First-principles data

With r2SCAN+rVV10, we obtain for strontium magnesium germanide (SrMgGe) in Pnma, orthorhombic an electron effective mass of 0.28 m₀.

With r2SCAN+rVV10, we obtain for lithium tetrafluoroaurate in P2_1/c, monoclinic a magnetization M of 0.00 μB/atom.

Calculations on ZnZrN2 in P3m1 with r2SCAN+D4 yield a calculated density of 5.86 g/cm^3.

Calculations on ReAlSi in Ibam with HSE yield a calculated minimum direct energy gap of 1.17 eV.

With r2SCAN+rVV10, we obtain for HgZn2S3 in Imm2 a low-frequency dielectric constant of 11.6.

Calculations on Na3BaTl2 in P6/mmm with GGA-PBEsol yield a calculated density of 5.23 g/cm^3 and a total DOS at the Fermi energy of 0.57 per eV per atom.

With r2SCAN+rVV10, we obtain for strontium magnesium hydride (SrMgH4) in Cmc2_1, orthorhombic a magnetization M of 0.00 μB/atom.

Calculations on neodymium dititanate in I-42d, tetragonal with HSE (remark: 4f levels left out) yield a calculated minimum direct energy gap of 4.58 eV.

Calculations on ordered ZnSiAs1.5P0.5 in Fmm2, orthorhombic with r2SCAN+D4 yield a ΔH_f of -0.26 eV atom⁻¹.

Calculations on sodium thorium antimonide (Na2ThSb2) in P-3m1, trigonal with r²SCAN yield a ΔH_f of -0.82 eV atom⁻¹.

With r2SCAN+rVV10 with independent particles and r2SCAN+rVV10's gap, where absorption reaches 1 per μm, we obtain for cadmium indium gallium telluride (CdInGaTe4) in I-4, tetragonal a photon energy at which the absorption coefficient reaches 1 μm⁻¹ of 1.58 eV.

Calculations on the Ba-Pt-Ga compound Ba2PtGa in Amm2, orthorhombic with GGA-PBE yield a ΔH_f of -0.61 eV atom⁻¹.

Calculations on the Na-Mg-Pb compound Na2MgPb in P6_3/mmc, hexagonal with r2SCAN with spin-orbit coupling yield a band gap calculated with r2SCAN including spin-orbit coupling of 0.00 eV and a topologically nontrivial band gap (r2SCAN) of 0.00 eV.

Calculations on rhodium palladium indium selenide (RhPd4InSe) in P4/mmm, tetragonal with r²SCAN yield a calculated density of 10.50 g/cm^3, a cohesion energy of 4.17 eV atom⁻¹ and a total DOS at the Fermi energy of 0.285 per eV per atom.

Calculations on K2PtAs2S6 in P-3, trigonal with r²SCAN (remark: without LO-TO splitting) yield a highest Γ-point phonon frequency of 395 cm⁻¹.

With r2SCAN+D4, we obtain for hafnium(IV) selenide in R-3m, rhombohedral an ω_max(Γ) without LO-TO splitting of 220 cm⁻¹.

Calculations on the Ca-Y-Al compound CaYAl4 in F-43m, cubic with r²SCAN yield a solar-weighted absorptance of a planar surface of 39 %, a quasi-static Q_LSPR (−ε_1/ε_2) at 633 nm of 0.00, an optical reflectance for 633 nm light of 56 %, a daylight transmittance at a film thickness of 10 nm of 15 %, a polarization-dependent reflectance difference (633 nm) of 0 points and a second-highest principal plasma energy divided by the highest of 1.

With phonons alone in PBEsol, at 300 K, we obtain for sodium yttrium platinum arsenide (NaYPt2As2) in P6_3/mmc, hexagonal an electron MFP at 300 K of 2.9 nm.

With r2SCAN+rVV10, we obtain for lithium vanadium molybdenum oxide (LiVMo3O12) in Pm, monoclinic a calculated density of 4.22 g/cm^3, an energy relative to competing phases of 47 meV per atom and a cohesion energy of 5.64 eV atom⁻¹.

Calculations on MgGeTe2 in R-3m with r2SCAN+rVV10 (remark: without LO-TO splitting) yield a highest Γ-point phonon frequency of 215 cm⁻¹.

Calculations on thallium lanthanum oxide (TlLaO2) in R3m, rhombohedral with HSE06 with spin-orbit coupling yield a HSE06 Rashba coefficient α_R at the CBM of 0.13 eV Å, a fraction of the CBM spin texture along a single axis (HSE06) of 80 %, an overall uniaxial spin fraction at the conduction band minimum in HSE06 of 40 %, a valley splitting Δ_v of the valence band edge at the HSE06 level of 0.000 meV and a difference between the minimum direct gap and the fundamental gap (HSE06+SOC) of 0.00 eV.

With a learned potential, harmonic, on a structure that the potential relaxed and DFT didn't, we obtain for Mo3PTe3 in P6_3/m, hexagonal (element: Te) a MLIP-predicted lowest ω_opt(Γ) (< 0 if imaginary) of 61 cm⁻¹, a maximum phonon frequency at Γ from a machine-learned interatomic potential (no NAC) of 400 cm⁻¹, a lowest phonon frequency at cell-doubling wavevectors from a machine-learning potential (negative if imaginary) of 33 cm⁻¹, a frequency of the most unstable phonon mode with a machine-learned interatomic potential (negative, or 0 if all modes are stable) of 0 cm⁻¹, a highest phonon frequency from a machine-learned interatomic potential of 410 cm⁻¹ and an average vibrational frequency calculated with a machine-learned force field of 177 cm⁻¹.

Calculations on rubidium copper oxide (RbCuO2) in Cmcm, orthorhombic with an independent-particle absorption spectrum (r2SCAN, shifted to HSE06's gap) yield a high-frequency dielectric constant ε_∞ in the independent-particle approximation of 3.40, a static birefringence Δn (IPA) of 0.553, a static refractive index in the independent-particle approximation of 1.84, an Abbe number V_d of 14.0, a difference in optical absorption threshold between polarizations of 0.09 eV and a calculated blueshift of the optical absorption onset from the electronic band gap of 0.48 eV.

Calculations on rhombohedral antimony(III) iodide in R-3, rhombohedral with HSE yield a calculated minimum direct energy gap of 2.58 eV. Experiment gives it a band gap of 2.2 eV.